Calculated properties

[r2SCAN meta-GGA] Co4Fe5Ge [R-3m]: energy of formation = -0.18 eV per atom
[r2SCAN meta-GGA] Sc2GeTe [R-3m]: volume = 23.4 Å³ per atom
[r2SCAN meta-GGA] MgGa2GeN4 [Pmn21]: net moment = 0.00 μB per atom
[r2SCAN meta-GGA] Fe2GeO4 [Fd-3m], (311) surface: surface energy = 0.78 J/m²